Simulation summary

Q: What does r2SCAN meta-GGA give for Ir-site Pt (site 1 of 3) in Al1 Ir5 (No. 65) (site fraction 1/30)?
A: The density of states within about 0.4 eV of the Fermi level is 0.815 states/eV per atom.